Calculated properties

crystal; symmetry; case; theory; remark; result
rhombohedral Zn3Mg4O7; R-3m, #166; -; PBE; -; harmonic mean of the directional hole effective masses 1.286 m₀
tetragonal TiAlPbLaO6; P42/mmc, #131; ε_biax = -3% in the (001) plane; mBJ; doubtful; harmonic mean of the directional hole effective masses 0.762 m₀
orthorhombic TiHfSr2O6; Amm2, #38; shear strain of +3% between the [001] and [100] directions; WC; doubtful; harmonic mean of the directional hole effective masses 1.345 m₀
clinopyroxene MgGeO3; -; under uniaxial strain of +3.6% in the [001] direction; LDA; -; "harmonic mean of the directional hole effective masses 1.957 m₀; strain energy Es 8.702 meV per atom; uniaxial normal stress (compression negative) 7.324 GPa"